First-principles data

Compound & Case & Functional & Mean distance moved by the anions relative to the cations [Å] & Effective charge per anion over the polarisation reversal path [e] \\
\hline
polar o-phase ZrO$_{2}$ (Pca2_1) doped with Y on 6.25% of cation sites, with 1.56% of the O sites vacant for charge compensation and a further 3.12% vacant uncompensated & zero stress, one Zr$_{30}$Y$_{2}$O$_{61}$ SQS supercell, coherent switching, oxygen moving across the cation planes, Pbcm pathway & r2SCAN+rVV10 & 0.745 & -2.00 \\
Pca2₁ ZrO$_{2}$ with 3.12% Ca on cation sites, compensated by vacancies on 1.56% of O sites & (001)-oriented film at -2% epitaxial strain, biaxial, one Zr$_{31}$CaO$_{63}$ special quasirandom structure, uniform switching through the t-phase & r2SCAN+rVV10 & 0.559 & -2.05 \\